Simulation summary

compound	system	method	remark	N–H bond length [angstrom]	N-N bond distance [angstrom]	H···A contact length of the accepted hydrogen bond (D = N) [angstrom]	height along the surface normal, measured from the adsorbate-free slab's topmost heavy atom [angstrom]
NH2- and NH-covered beta-phase Si3N4(0001) (6.0 and 6.0 per nm², respectively)	N atom (in C4H15HfN4; bonded to 2 H and N; accepting an H bond from N) of the adsorbed product of the step N-Hf(NMe2)3* + N2H4 → N-Hf(NMe2)2(NHNH2)* + HNMe2 (earlier: Hf(NMe2)4 binds at N-H and loses NMe2 as HNMe2), coverage 0.67 per nm²	r2SCAN+rVV10	the product may have lower forms	1.02	1.43	1.94	1.7